Task: estimate the r2SCAN+rVV10 result for the reaction HfCl4 → HfCl3* + Cl* at a full inhibitor layer of methanesulfonic acid (bound by MeSO3H → CH3SO3* + ½ H2; 5.7 per nm²) on clean (0001) surface of ruthenium (1.57 nm² surface unit cell) (remark: not checked against measurements; a product has no bond to the surface, and might desorb; includes a rearrangement of the surface; the inhibitors move aside, over an unknown barrier).
Answer: reaction energy with the products still adsorbed, referenced to the separated reactants -0.71 eV

Task: estimate the rev-vdW-DF2 result for Zn–C2H5 bond cleavage in adsorbed Zn(C2H5) to give adsorbed fragments on Mo(110) (remark: this method puts whole depositions too far uphill).
Answer: reaction energy relative to isolated adsorbed species, without coadsorbate interactions -0.79 eV

Q: What does r2SCAN+rVV10//rev-vdW-DF2 give for SiCl3(ads) → SiCl2(ads) + Cl(ads) on Si-terminated IrSi(011) (axes b < a < c) (remark: not checked against measurements)?
A: The reaction energy relative to isolated adsorbed species, without coadsorbate interactions is -0.78 eV.

Q: What does r2SCAN+rVV10 give for the reaction [C4H9S]* + Hf(NMe2)4 → NMe2* + [C4H9S]Hf(NMe2)3 (Hf(NMe2)4 = tetrakis(dimethylamido)hafnium) at a full inhibitor layer of butanethiol (bound by BuSH + OH* → C4H9S* + H2O; 4.1 per nm²), less one molecule per cell, on a-MoO3 surface (4.1 OH nm⁻²) representing the native oxide of molybdenum (1.46 nm² surface unit cell) (remark: not checked against measurements; one patch of a glass that a learned potential made)?
A: The reaction energy from the separated reactants to the separated products is 0.79 eV.

Q: What does RPBE//rev-vdW-DF2 give for the reaction RhO(EtCp)* → RhO* + (EtCp)* on Rh(111) (remark: this method puts whole depositions too far uphill)?
A: The reaction energy relative to isolated adsorbed species, without coadsorbate interactions is 0.83 eV.

Task: estimate the RPBE//rev-vdW-DF2 result for the reaction C2H5* → CH3CH* + H* on Al/Rh-terminated RhAl(110) (remark: not checked against measurements).
Answer: reaction energy relative to isolated adsorbed species, without coadsorbate interactions 0.26 eV

Task: estimate the rev-vdW-DF2 result for the reaction SiI3CH3* → CH3* + SiI3* on Si-terminated tetragonal MoSi2(112) (remark: not checked against measurements).
Answer: reaction energy relative to isolated adsorbed species, without coadsorbate interactions -1.22 eV

Task: estimate the rev-vdW-DF2 result for *TiBr2 → *TiBr + *Br on C54-TiSi2(111) (Si-terminated) (remark: this method puts whole depositions too far uphill).
Answer: reaction energy relative to isolated adsorbed species, without coadsorbate interactions 0.16 eV

Task: estimate the optB88-vdW//rev-vdW-DF2 result for the CH2CHCHC* ⟶ CHCHCHC* + H* dissociation on the mixed Ru/Si-terminated (110) facet of RuSi (CsCl type) (remark: not checked against measurements).
Answer: reaction energy relative to isolated adsorbed species, without coadsorbate interactions 0.56 eV

Q: What does RPBE//rev-vdW-DF2 give for the reaction CH3NH* → CH3* + NH* on Ni(111) (remark: not checked against measurements)?
A: The reaction energy relative to isolated adsorbed species, without coadsorbate interactions is -0.18 eV.

Q: What does rev-vdW-DF2 give for the reaction CH3CH2CH2CH* → CH3CH2CH2C* + H* on Si-terminated Mo3Si(110) (remark: not checked against measurements)?
A: The reaction energy relative to isolated adsorbed species, without coadsorbate interactions is 0.20 eV.

Q: What does rev-vdW-DF2 give for CH3C(O)CHC(CH2)O* dissociation into CH3C(O)CHCCH2* + O* on ScSi(010) (Sc/Si termination, c < a < b setting) (remark: not checked against measurements; the program warned about an electronic state)?
A: The reaction energy relative to isolated adsorbed species, without coadsorbate interactions is -0.09 eV.

Q: What does optB88-vdW//rev-vdW-DF2 give for cyclo[CH2CH2CH2CHCH]* + * → cyclo[CH2CH2CHCHCH]* + H* on IrAl(110) (Al/Ir-terminated) (remark: not checked against measurements)?
A: The reaction energy relative to isolated adsorbed species, without coadsorbate interactions is -0.01 eV.

Task: estimate the rev-vdW-DF2 on r2SCAN+rVV10 geometries result for the reaction B-N + NH3 → B-NH2 + H-N of one molecule with one B-N bond in amorphous BN with sp² bonding (attack on B bonded to 3 N, cleaving one typical 1.5 Å bond to N that links 3 B, at 114° and 115° to that bond) (remark: the same calculation in r2SCAN+rVV10 missed its lab check on reaction energies; the glass is a bond-switching model; other bonds change too).
Answer: net reaction energy E_rxn (reference: molecule in vacuum and empty glass matrix, negative values favorable) -0.48 eV

Task: estimate the RPBE//rev-vdW-DF2 result for the surface reaction BN(ads) → B(ads) + N(ads) on Si-terminated t-WSi2(112), t = tetragonal (remark: not checked against measurements; the surface itself rearranges; an adsorbed atom has sunk below the surface).
Answer: reaction energy relative to isolated adsorbed species, without coadsorbate interactions 0.02 eV

Task: estimate the RPBE//r2SCAN+rVV10 result for the ligand transfer Cl* + Zn(C2H5)2 → C2H5* + ZnCl(C2H5), which hands C2H5 to a top Co atom (originally bonded to 5 Cl) on (10-14) CoCl2 surface (surface unit cell of 1.49 nm²) (remark: not checked against measurements; its electronic state is in doubt).
Answer: reaction energy from the separated reactants to the separated products -0.01 eV, ΔE_rxn (separated reactants → adsorbed products, before desorption) 0.26 eV and desorption energy (E_des) of the gas-phase product -0.27 eV

Q: What does rev-vdW-DF2 give for the elementary step CH2C(CH)NC(CH3)NC(CH2)CH2* → CH2C(CH2)NC(CH3)NCCH2* + CH* on Ni-terminated δ-phase Ni2Si(100) (b < a < c setting) (remark: not checked against measurements)?
A: The reaction energy relative to isolated adsorbed species, without coadsorbate interactions is 0.76 eV.

Task: estimate the r2SCAN+rVV10//rev-vdW-DF2 result for the reaction Mo(HF)NF* → MoNF* + HF* on Mo/N-terminated β-Mo2N(001) (remark: this method puts whole depositions too far uphill).
Answer: reaction energy relative to isolated adsorbed species, without coadsorbate interactions -0.22 eV

Task: estimate the rev-vdW-DF2//r2SCAN+rVV10 result for the reaction Ru(cymene)(chd) → Ru(cymene)* + chd (with further changes of bonds; Ru(cymene)(chd) = (1,3-cyclohexadiene)(p-cymene)ruthenium) on amorphous SiO2 with 4.1 OH/nm² (1.45 nm² surface unit cell) (remark: not checked against measurements; one patch of a glass that a learned potential made; the slab has a lower form).
Answer: reaction energy including product desorption, relative to the separated reactants, with the surface annealed 0.91 eV

Q: What does rev-vdW-DF2//r2SCAN+rVV10 give for the reaction B2H6 → B2H6* (in which its B-H bond parts) on amorphous Si3N4 with 4.3 NH2 and 4.3 NH per nm² (1.16 nm² cell) (remark: not checked against measurements; its edge-sharing tetrahedra may be unusually reactive; one patch of a glass that a learned potential made; other bonds change too; the slab has a lower form)?
A: The reaction energy with the products still adsorbed, referenced to the separated reactants is -0.93 eV.

Q: What does PBE0-D3(BJ) on r2SCAN+rVV10 geometries give for the reaction Si-C + HBr → Si-Br + H-C of one molecule with one Si-C bond in amorphous SiBCN with 8 at.% H (Si28B24N54C8H10 model) (one typical bond, r = 1.96 Å, θ(Si–C–X) = 80°/108°/134°, nearest neighbors of attacked Si: 3 N and 1 C, of leaving C: 1 B and 3 Si) (remark: the same calculation in r2SCAN+rVV10 missed its lab check on reaction energies; the glass is a bond-switching model; other bonds change too; this glass's gap and easiest reactions may be those of defects; the molecule splits at another bond first)?
A: The net reaction energy E_rxn (reference: molecule in vacuum and empty glass matrix, negative values favorable) is -1.98 eV.

Task: estimate the PBE0-D3(BJ) on r2SCAN+rVV10 geometries result for the reaction Si-C + NH3 → Si-NH2 + H-C of one molecule with one Si-C bond in organosilicate glass (SiCOH) with CH2 as a quarter of its bridges (modelled as Si32C16O48H32) (mean over 3 typical bonds) (remark: the same calculation in r2SCAN+rVV10 missed its lab check on reaction energies; the glass is a bond-switching model).
Answer: net reaction energy E_rxn (reference: molecule in vacuum and empty glass matrix, negative values favorable) 0.26 eV

Q: What does RPBE//r2SCAN+rVV10 give for the reaction I* + H* → HI(g) (recombinative desorption) at two bonded surface atoms (Ge-I and Ge-H) on Si(110) surface with its remaining dangling bonds terminated by H (surface cell area 1.25 nm²) (remark: not checked against measurements)?
A: The E_rxn to fully separated products is 1.59 eV, the ΔE(ads. products), pre-desorption reaction energy is 1.71 eV and the E_des of the gaseous product is -0.12 eV.

Q: What does RPBE//rev-vdW-DF2 give for *CH3C(CH)NC(CH3)(O)NC(CH2)CH2 → *CH3C(CH)NC(CH3)NC(CH2)CH2 + *O over Cu(111) (remark: not checked against measurements)?
A: The reaction energy relative to isolated adsorbed species, without coadsorbate interactions is -0.93 eV.